Computed values

compound  symmetry  system  method  remark  result
GeSi₂N₄  Cc  neutral missing silicon atom (v(Si)) (site 1 of 2), simulation box of 28 atoms  SCAN  -  net spin moment of the cell 4 μB; largest spin moment on one atom 0.541 μB
Zn2SeTe  R3m  neutral Zn-on-Se antisite, 28-atom cell, from the pure elements  DFT (LDA)  doubtful: it includes the strain energy of another functional's geometry  formation energy 4.14 eV
WMoO6  Amm2  sheet, 1 layer  MS2  doubtful  electron affinity 8.65 eV
Co₃Au  Pm-3m  -  DFT (PBE)  -  Drude plasma energy (mean over directions) 6.559 eV; resistivity times mean free path, ρλ (mean over directions) 6.566 10⁻¹⁶ Ω m²; energy of mixing from Au and Co in the Fm-3m structure 148.8 meV/atom; Poisson's ratio (Hill average) 0.284; longitudinal speed of sound in a polycrystal 4.969 km/s; transverse speed of sound in a polycrystal 2.729 km/s
LiCoAs  P4/nmm  (0 0 1) surface, slab thickness = 18.2 Å  DFT (PBEsol)  -  work function 3.00 eV
Ta₂CuAl  Pmmm  (1 1 0) surface, slab thickness = 9.2 Å  DFT (PBEsol)  -  work function 4.69 eV
In₂GaAlP₄  P3m1  (11-20) surface, slab thickness = 8.1 Å  DFT (PBE)  -  surface energy 0.54 J/m2
Pt  -  thin film exposing the (001) face, ca. 10 Å thick, outermost platinum exchanged for copper  DFT (PBE)  -  mean distance to the nearest neighbour 2.642 Å; height between the outermost atoms 7.383 Å; distance from a replaced site to the nearest atom of the rest of the film 2.601 Å
TaNbC2  P-6m2  neutral Nb vacancy, 32-atom cell, from the pure elements  DFT (LDA)  doubtful: it includes the strain energy of another functional's geometry  formation energy 5.32 eV
Mg₂CdZnO₄  R3m  (11-20) surface, slab thickness = 6.2 Å  MACE-MPA-0+D3(BJ) (machine-learned potential)  -  surface energy 1.77 J/m2
MgTiO₃  C2/m  neutral missing oxygen atom (v(O)) (5-fold site), vs. pure elements, 30 atoms/cell  MACE-MPA-0 (machine-learned potential)  -  formation energy 5.69 eV
Li₃PS₄  I-42m  -  PBE0@PBE  -  calculated smallest direct gap 4.791 eV
TaNbN₂  P-6m2  (11-20) surface, slab thickness = 7.4 Å  DFT (PBE)  -  density of states within about 0.2 eV of the Fermi level 0.481 states/eV per atom
WZ GaAs  -  neutral missing arsenic atom (v(As)), simulation box of 36 atoms  DFT (LDA)  -  mean outward shift of the defect site's first shell of neighbours -0.264 Å; largest shift of a host atom 0.591 Å
TaNbSb2  Imm2  (010) surface, 7.4 Å film  DFT (PBEsol)  -  work function 4.55 eV
α-LiAlO₂  -  (11-20) surface, slab thickness = 4.2 Å  HSE06@PBE  -  calculated band gap 4.15 eV
Mo₆AlSi  Pm-3  neutral molybdenum on the aluminum site (Mo(Al)), simulation box of 32 atoms  DFT (LDA)  -  density of states within about 0.4 eV of the Fermi level 0.584 states/eV per atom
D0a Cu₃Al  -  -  DFT (LDA)  -  density of states within about 0.4 eV of the Fermi level 0.309 states/eV per atom
SnGeSe₄  P-3m1  bismuth atom occupying a tin lattice site (Bi(Sn)), 1/4 substitution  vdW-DF  doubtful: it includes the strain energy of another functional's geometry  substitution energy 0.97 eV
ZrTa₅C₆  P-3m1  scandium atom occupying a tantalum lattice site (Sc(Ta)) (site 3 of 3), 6.67% Sc-doped  DFT (PBE)  -  density of states within about 0.4 eV of the Fermi level 0.293 states/eV per atom
HfMoN₂  P-6m2  (11-20) surface, slab thickness = 9.0 Å  DFT (PBE)  -  density of states within about 0.2 eV of the Fermi level 0.546 states/eV per atom
AlInGa2S6  R3  -  DFT (LDA)  -  density 4.293 g/cm³; mean distance to the nearest neighbour 2.390 Å; lattice constant a 6.173 Å; lattice constant c 16.65 Å; mean distance from In to its 6 nearest neighbours 2.584 Å; mean distance from Al to its 6 nearest neighbours 2.394 Å
Bi₃SbSeSTe₄  -  neutral antimony on the bismuth site (Sb(Bi)) (next to 1 Se and 5 Te) in a sheet, simulation box of 20 atoms  DFT (PBE)  doubtful  ionization potential 5.23 eV
NbW3  Cmmm  (010) surface, 6.7 Å film  DFT (PBE)  doubtful  density of states within about 0.2 eV of the Fermi level 0.911 states/eV per atom